At the PBEsol level, the band of the Si-H stretch of SiH3 bonded to Si (the lower in wavenumber of 2 such; one mode per cell) at the reacting site after the step Si2H6(g) → Si2H5* + H* (at the two atoms of one dimer (bare Si and bare Si)) on clean Si0.25Ge0.75(001)-2×1 (2.5 nm² cell) (remark: not checked against measurements; the product may have lower forms) shows an IIR per cell (E ⊥ surface) of 63 km/mol.
According to rev-vdW-DF2, the band of the symmetric C-H stretch of CH3 bonded to Si (12 modes per cell) on α-cristobalite SiO₂(101) with a trimethylsiloxy grafting density of 2.4 nm⁻² and 2.4 OH groups per nm² (1.6 nm² cell) (remark: not checked against measurements; one of several forms of this termination) has an IIR per cell (E ⊥ surface) of 18 km/mol.